crystal & space group & method & refractive index anisotropy (Δn) & refractive index & observed \\
\hline
CsPr$_{2}$LuI$_{2}$O$_{12}$ & P$\bar{3}$ & r²SCAN0, of the electrons alone, at long wavelengths & 0.157 & 1.737 & - \\
As$_{2}$TeSe$_{2}$ & R$\bar{3}$m & HSE06+D3, of the electrons alone, at long wavelengths & 1.783 & 6.639 & - \\
B1 magnesium telluride & - & HSEsol, of the electrons alone, at long wavelengths & 0.000 & 2.777 & - \\
PrNdW$_{2}$N$_{6}$ & Pc & r²SCANh, of the electrons alone, at long wavelengths & 0.329 & 3.223 & - \\
V7SbO20 & P1 & r²SCAN, of the electrons alone, at long wavelengths & 0.311 & 2.362 & - \\
Sr$_{2}$TiGeO$_{6}$ & Fm$\bar{3}$m & PBE0, of the electrons alone, at long wavelengths & 0.000 & 2.090 & - \\
LiZnAlP2 & I212121 & r²SCANh, of the electrons alone, at long wavelengths & 0.024 & 2.797 & - \\
CaSn$_{3}$S$_{4}$ & R$\bar{3}$m & r²SCAN, of the electrons alone, at long wavelengths & 0.398 & 3.608 & - \\
anatase titanium dioxide & - & HSE06, of the electrons alone, at long wavelengths & 0.060 & 2.300 & size of the birefringence 0.073 (anatase, at 589 nm, uniaxial negative), refractive index 2.56 (anatase, single crystal, at 589 nm, natural mineral) \\
Rb3ReO5 & P3121 & r²SCAN0, of the electrons alone, at long wavelengths & 0.006 & 1.648 & - \\
MnSi3P5 & P1 & r²SCAN, of the electrons alone, at long wavelengths & 0.259 & 4.119 & - \\
LiAl(CN$_{2}$)$_{2}$ & I$\bar{4}$2d & B3LYP, of the electrons alone, at long wavelengths & 0.456 & 1.658 & - \\
BaLaScZrO$_{6}$ & R3 & r²SCAN, of the electrons alone, at long wavelengths & 0.066 & 2.130 & - \\
BeGaAsTe & R3m & r²SCAN, of the electrons alone, at long wavelengths & 0.046 & 3.035 & - \\
Bi$_{2}$O$_{2}$(TeO$_{3}$) & P1 & r²SCAN, of the electrons alone, at long wavelengths & 0.095 & 2.287 & Bi2O2(TeO3) (smirnite, Aem2): refractive index 2.36 (at 589 nm, middle principal value) \\
Zn$_{3}$BeS$_{4}$ & R3m & r²SCANh, of the electrons alone, at long wavelengths & 0.007 & 2.259 & - \\